When Sc4RuCu in I422 is calculated with DFT (PBE), the heat of formation is -0.29 eV/atom. We ran isotropic Eliashberg theory in r2SCAN on DyPt2Be3 in P6/mmm and found that its superconducting transition temperature from isotropic Eliashberg theory is 2.4 K. We ran BEEF-vdW on antiperovskite Sc3InB in No. 221 (compare: mixture) and found that its formation energy calculated with the BEEF-vdW functional is -0.383 eV/atom, its BEEF-vdW ensemble standard deviation of the formation energy is 0.106 eV/atom, its ensemble spread of the energy of decomposition into competing phases is 46 meV/atom and its fraction of the ensemble in which it is lower in energy than the mixture of competing phases is 2 %. We ran r2SCAN+rVV10 on Li2IrPt in P-6m2 (wavelength: 633, thickness: 10) and found that its colour coordinate a* is -1, its CIELAB b* is -6, its C* (CIE L*C*h) is 6, its integrated solar absorptance A_sol of an optically flat surface is 39 %, its visible light transmittance of a 10 nm thick film is 30 % and its width of the hyperbolic energy window is 1.37 eV. When TiTc2 in I4/mmm is calculated with DFT (r2SCAN), the calculated density is 9.23 g/cm^3, the atomization energy per atom is 6.14 eV/atom and the density of states at the Fermi energy is 0.597 per eV per atom. We ran DFT-LDA on RbIF2 in No. 12 and found that its heat of formation is -2.00 eV/atom. When Na4O(NO2)2 in Fmmm is calculated with hybrid DFT (HSE06), the calculated smallest valence-to-conduction band separation at the same k-point is 2.42 eV. When Cs2AlBS4 in Fddd is calculated with DD-r2SCANH with spin-orbit coupling, the DD-r2SCANH minimum direct gap minus fundamental gap is 0.13 eV.